As measured, PbTiO3 (P4mm) has a density of 7.9 g/cm³ (single crystal). As measured, PbTiO3 (macedonite, P4mm) has a formation enthalpy of -1198.7 kJ/mol (298.15 K).
Task: estimate the r²SCAN+rVV10 result for PbTiO3 (lead titanate) (C2/m, #12).
Answer: hull distance 66 meV atom⁻¹, cohesion energy 5.85 eV per atom, theoretical density 7.37 g/cm^3 and formation energy E_f calculated with spin–orbit coupling (SOC) -2.479 eV per atom